revPBE gives cubic Ir-Zr compound IrZr in Pm-3m an electronic density of states near the Fermi level (within about 0.2 eV) of 0.929 states/eV per atom and a Fermi-surface average of vF of 5.841 10⁵ m/s.

GGA-PBEsol gives MgB2HfO6 in R-3 a lowest optical phonon frequency at Γ (imaginary shown as negative) of 163.6 cm-1, a mean electronic dielectric constant ε∞ of 3.507, a long-wavelength index of refraction (isotropic average) of 1.873 and an optical anisotropy Δn (ne − no) of -0.133.

HSE06 hybrid DFT predicts that GeSiO4 in Cmmm has a computed E_gap of 4.69 eV.

SevenNet-l3i5 (machine-learned potential) predicts that In2Ga3AlSb6 in P3m1 has a lowest optical phonon frequency at Γ (imaginary shown as negative) of 21.12 cm-1.

r²SCAN+D3(BJ)-ATM predicts that monoclinic GaAl3PSb2As in Pm has a volume of 24.9 Å3/atom.

GGA-PBEsol gives Ge3C in P-6m2 an E_form of 0.58 eV/atom.

r2SCAN meta-GGA predicts that tetragonal cadmium tin telluride (Cd3SnTe4) in I4/mmm has an E_form of -0.37 eV/atom.

PET-OMat-S+D3(BJ) (machine-learned potential) predicts that Li2ZrN2 in P-3m1 (+3% uniaxial strain along [11-20]) has a strain energy of 9.150 meV/atom and a σ (uniaxial, tension positive) of 9.706 GPa.

MACE-MPA-0 (machine-learned potential) gives Pb2Sn4SSe5 in Cm (-0.5% uniaxial strain along [001]) a strain energy of 0.079 meV/atom and a σ (uniaxial, tension positive) of -0.182 GPa.

DFT-LDA predicts that trigonal ordered HfS1.5Se0.5 in P3m1 has an electron effective mass m* of 0.54 m_e.

GGA-PBE predicts that Ta2NbVO10 in Pm (+2% biaxial strain in the (100) plane) (remark: doubtful) has an electron effective mass m* of 2.91 m_e.

MACE-MPA-0 (machine-learned potential) predicts that rhombohedral lithium iron niobium oxide (Li3Fe3NbO8) in R-3m has a volume of 10.8 Å3/atom.

PET-OMat-S (machine-learned potential) predicts that rhombohedral InGaPAs in R3m has a volume of 25.1 Å3/atom.

r2SCAN meta-GGA gives MgCdZn2S4 in P3m1 (-0.75% biaxial strain in the (0001) plane) a computed smallest direct gap of 2.188 eV.

MACE-MPA-0 (machine-learned potential) predicts that tetragonal niobium molybdenum carbide (Nb3Mo3C4) in P4mm (under biaxial strain of -0.8% in the (001) plane) has a volume of 12.3 Å3/atom.

HSE06@PBE predicts that monoclinic tantalum niobium oxide (TaNbO5) in Pm (under biaxial strain of +3% in the (001) plane) has a computed smallest direct gap of 3.773 eV.